Computed values

r²SCAN+rVV10 predicts that the reaction In-O-H* + Ti(OMe)4 → In-O-Ti(OMe)3* + MeOH (next cycle's ligand exchange; following O-H* + InMe3 → O-InMe2* + CH4 and then O-InMe2* + H2O → O-InMe(OH)* + CH4 and then O-InMe(OH)* + H2O → O-In(OH)2* + CH4; the grafted In is bonded to one O and one OH of the surface) on SiO2(101) (α-cristobalite, 4.9 single silanols/nm²) (1.63 nm² cell) (remark: the starting surface has a lower form; charges from the smooth valence density) has an atoms-in-molecules (Bader) charge on the reacting hydrogen in the activated complex of 0.65 e and an atoms-in-molecules (Bader) charge on the reacting titanium in the activated complex of 2.25 e.

DD-r²SCAN predicts that Ru replacing Zn in O1 Zn1 (net spin 0 μB at charge +2 and 1 μB at charge +1, in a metastable form at charge +1) (remark: a lower electronic state was found; the carrier changes its orbital on the way; from an extrapolated curve; such barriers missed their lab check, and real ones can be far lower) has a classical activation energy for electron capture at charge +2, from the CC diagram of 0.00 eV.

r2SCAN meta-GGA predicts that an O atom (bonded to 1 Ga and 2 Zn; 3.34 Å from the defect) at two interstitial H from a split H2 (charge 0; as one H on metal and a hydroxyl; the metals nearest to either H are In at 1.7 Å, Zn at 2.4 Å, Zn at 2.4 Å, In at 2.8 Å and Zn at 3.4 Å) in a-InGaZnO4 at a low density of 4.75 g/cm³ (remark: such values missed their lab check; a learned potential made the glass; the structure isn't a minimum in HSE06) has an oxygen-17 quadrupolar coupling C_Q of 5.14 MHz and an asymmetry η_Q of the quadrupole coupling tensor of 0.43.

PBEsol on rescaled r²SCAN geometries gives a free-standing (110) slab, 1.11 nm thick, of C1 Ta1 in Fm-3m (7 atomic layers) a density of states at the Fermi level of 0.376 states/(eV atom).